First-principles data

revPBE predicts that Nb2TiCN2 (space group P-3m1) has a theoretical band gap E_g of 0.00 eV.
HSE03 predicts that HAlO2 (space group Pmn2_1) has a theoretical band gap E_g of 7.60 eV.
PBEsol predicts that Nb5MoC3As3 (space group P3m1) has a theoretical band gap E_g of 0.00 eV.
TPSS gives Mg6Sb3As (space group R-3m) (at 4 GPa) a theoretical band gap E_g of 0.18 eV.